First-principles data

RPBE run on intergranular diffusion of titanium along the Σ5(210)[001] symmetrical tilt boundary of bcc tungsten (remark: the same calculation in r2SCAN missed its lab check) finished: energy barrier for migration along [1-20] of the pair formed by Ti on a W site and a W vacancy = 3.49 eV, E_m of the Ti interstitial/interstitialcy along [001] = 0.74 eV